DFT results

Task: estimate the PBEsol on r²SCAN geometries result for interstitial In in amorphous Al2O3 (charge +1, mean over cells) (remark: not checked against measurements; a learned potential made the glass; a lower path may be missing).
Answer: migration barrier over 10 Å from the lowest-energy site 3.87 eV

Task: estimate the DD-PBE0 on r²SCAN geometries result for Sr interstitial in hydrogenated amorphous silicon nitride (a-SiN:H, 20 at.% H) (charge 0, mean over cells) (remark: not checked against measurements; the glass is a bond-switching model; a lower path may be missing; the guest binds to a flaw of the glass in some cells).
Answer: migration barrier over 10 Å from the lowest-energy site 3.59 eV

Q: What does DD-PBE0 on r²SCAN geometries give for interstitial Ga in amorphous InGaZnO4 (charge +3, mean over cells) (remark: not checked against measurements; a learned potential made the glass)?
A: The migration barrier over 10 Å from the lowest-energy site is 2.99 eV.

Q: What does r²SCAN+rVV10 on r²SCAN geometries give for an extra Mg atom in amorphous SiO2 of ordinary density, built by bond switching (charge +2, mean over cells) (remark: not checked against measurements; the glass is a bond-switching model)?
A: The migration barrier over 10 Å from the lowest-energy site is 1.18 eV.

Q: What does r²SCAN+rVV10 on r²SCAN geometries give for La interstitial in hydrogenated amorphous silicon nitride (a-SiN:H, 20 at.% H) (charge +1, mean over cells) (remark: not checked against measurements; the glass is a bond-switching model; a lower path may be missing; the guest binds to a flaw of the glass in some cells)?
A: The migration barrier over 10 Å from the lowest-energy site is 5.28 eV.

Task: estimate the HSE06 on r²SCAN geometries result for an extra Cd atom in amorphous InGaZnO4 (charge +2, mean over cells) (remark: not checked against measurements; a learned potential made the glass; a lower path may be missing).
Answer: migration barrier over 10 Å from the lowest-energy site 2.92 eV

Q: What does DFT (r2SCAN) give for interstitial Li in amorphous AlN (charge +1, mean over cells) (remark: not checked against measurements; a learned potential made the glass)?
A: The migration barrier over 10 Å from the lowest-energy site is 1.99 eV.

Task: estimate the DFT (r2SCAN) result for interstitial Co in amorphous Si2N2O (charge 0, mean over cells) (remark: not checked against measurements; a learned potential made the glass; charge or spin leaves the guest in some cells; an electronic state is unsure; the guest binds to a flaw of the glass in some cells).
Answer: migration barrier over 10 Å from the lowest-energy site 2.46 eV

Task: estimate the r²SCAN+rVV10 on r²SCAN geometries result for interstitial Al in amorphous HfO2 (charge +1, mean over cells) (remark: not checked against measurements; a learned potential made the glass; charge or spin leaves the guest in some cells; may be too low, as a lower state was found; a lower path may be missing).
Answer: migration barrier over 10 Å from the lowest-energy site 3.78 eV

Task: estimate the PBEsol on r²SCAN geometries result for interstitial Mg in amorphous AlN (charge +2, mean over cells) (remark: not checked against measurements; a learned potential made the glass).
Answer: migration barrier over 10 Å from the lowest-energy site 2.64 eV

Q: What does PBEsol on r²SCAN geometries give for an extra K atom in organosilicate glass (SiCOH) with two methyl groups to three Si (charge +1, mean over cells) (remark: not checked against measurements; the glass is a bond-switching model)?
A: The migration barrier over 10 Å from the lowest-energy site is 0.83 eV.

Q: What does HSE06 on r²SCAN geometries give for an extra Rb atom in organosilicate glass (SiCOH) with CH2 as a quarter of its bridges (charge +1, mean over cells) (remark: not checked against measurements; the glass is a bond-switching model)?
A: The migration barrier over 10 Å from the lowest-energy site is 1.35 eV.